Q: What does HSE give for Pb3CdTe4 (R-3m) (+1.2% isotropic strain within the (0001) plane)?
A: The calculated electronic band gap is 0.9 eV.